DFT results

When a surface Cu atom (bonded to 9 Cu, and to Cl of the adsorbate; level with the adsorbate-free surface's top heavy atom; one of 8 alike) beside reacted CCl4 (split into CCl2 (on Cu) and 2 × Cl (on Cu)) on pristine copper (111) substrate (θ = 1.14 nm⁻²) is calculated with PBEsol ΔSCF on r2SCAN+rVV10 geometries (remark: its lab check passed, but had no case like this; other products may be lower), the Cu 2p3/2 XPS peak position on a Fermi-referenced binding-energy scale calibrated with one measured line is 932.61 eV and the Cu 2p3/2 binding energy shift relative to the substrate peak is -0.20 eV.